Task: estimate the PBEsol on r²SCAN geometries result for substitutional Ge on the Nb site in amorphous NbN (averaged over sites) (remark: not checked against measurements; a learned potential made the glass; other atoms move most in some hops; some hops don't start from their lowest state; sites were chosen for an easy hop of the host's atom).
Answer: barrier to hop into a neighbouring Nb vacancy 0.55 eV